Computed values

ScAl2BN4 (Amm2) was studied in PBE+D3(BJ), where its volume per atom equals 13.4 Å³/atom.

Cs6PAs (P-6m2) was studied in GGA-PBE, where its mass per unit volume equals 3.775 g/cm³, its mean NN distance equals 3.690 angstrom, its cell length a equals 6.381 angstrom, its unit-cell edge length c equals 11.27 angstrom and its mean first-shell distance at the Cs site equals 4.039 angstrom.

Within GGA-PBEsol, La3FeAl2O9 (P4/mmm) (+2% uniaxial strain along [001]) is found to have a volume per atom of 11.0 Å³/atom.

Within revTPSS, SiSn (Cm) (+2% biaxial strain in the (001) plane) (remark: doubtful) is found to have an electronic density of states near the Fermi level (within about 0.4 eV) of 0.426 states/eV per atom and a strain energy per atom of 2.922 meV atom⁻¹.

Within PBE+U, MgNiCr3O8 (P21) is found to have a cell length a of 5.037 angstrom, a cell length b of 9.402 angstrom, a unit-cell edge length c of 5.878 angstrom and a conventional-cell β of 90.10 deg.

Within MACE-MPA-0+D3(BJ) (machine-learned potential), YAlN2 (I41/amd) is found to have a volume per atom of 11.7 Å³/atom.

1T-TiTe2 (P-3m1) (+3% biaxial strain in the (0001) plane) was studied in DFT-LDA (remark: without LO-TO splitting), where its highest optical phonon frequency at Γ equals 269 cm^-1.

Within PBE+D3(BJ), W3MoSe8 (Pmm2) is found to have a volume per atom of 19.8 Å³/atom.

SnPtS3Se (P3m1) (-1.6% biaxial strain in the (0001) plane) was studied in HSE06 hybrid DFT, where its computed bandgap energy equals 1.32 eV.

HfZrO4 (Pc) was studied in HSE06@PBE, where its computed smallest valence-to-conduction band gap at the same k-point equals 5.840 eV.

CoPd2NiGe4 (Pm) was studied in DFT-LDA, where its computed bandgap energy equals 0.00 eV.

Pd2GeSi (C222) was studied in SevenNet-l3i5 (machine-learned potential) (remark: doubtful: it relaxed to a cell whose proportions differ from the given one's by over 8%), where its ΔHf equals -0.31 eV/atom.

Within MACE-MPA-0 (machine-learned potential), HfTiCN (R3m) is found to have a ΔHf of -1.39 eV/atom.

In2GaAlN4 (I-4) was studied in PBE+D3, where its computed smallest valence-to-conduction band gap at the same k-point equals 0.926 eV.

MgZnSSe (P3m1) (+2.4% biaxial strain in the (0001) plane) was studied in MACE-MPA-0 (machine-learned potential), where its strain energy per atom equals 8.530 meV atom⁻¹ and its average of the two in-plane principal stresses (tension taken as positive) equals 2.360 GPa.

paraelectric LiNbO3 (R-3c) (at 5 GPa) was studied in HSE06@PBE, where its computed smallest valence-to-conduction band gap at the same k-point equals 4.676 eV. In experiments on LiNbO3 (R3c) at ambient pressure, the smallest direct gap is 3.8 eV (single crystal, optical absorption).

quartz (SiO2) (P3121) (+2% uniaxial strain along [0001], other dimensions held) was studied in GGA-PBE, where its strain energy per atom equals 1.606 meV atom⁻¹ and its uniaxial stress (+ tensile, − compressive) equals 1.933 GPa.

Within PBE0, CsBa2PBr2 (P-6m2) is found to have a computed smallest valence-to-conduction band gap at the same k-point of 2.694 eV.

BiSc2InN4 (P4/mmm) (-2% biaxial strain in the (001) plane) was studied in PET-OMat-S (machine-learned potential), where its volume per atom equals 13.1 Å³/atom.

Within DFT-LDA, WMoO6 (P4cc) (+0.5% biaxial strain in the (001) plane) (remark: doubtful: it includes the strain energy of another functional's geometry) is found to have a strain energy per atom of 1.368 meV atom⁻¹.

Within PET-OMat-S (machine-learned potential), Cd6Se3TeS2 (P2) is found to have a volume per atom of 26.2 Å³/atom.

LiBiO3 (R-3c) (on the lattice of LiNbO3) was studied in mBJ, where its computed smallest valence-to-conduction band gap at the same k-point equals 2.152 eV. In the lab, unstrained LiBiO3 (Pccn) shows an optical gap of 1.63 eV (diffuse reflectance).

Within GGA-PBEsol, HfTiN2 (Pmmn) (-2% biaxial strain in the (001) plane) is found to have an electronic density of states near the Fermi level (within about 0.2 eV) of 0.356 states/eV per atom.

Within GGA-PBEsol, GeSc2SeTe3 (Imm2) (at 3 GPa) is found to have a computed bandgap energy of 0.00 eV.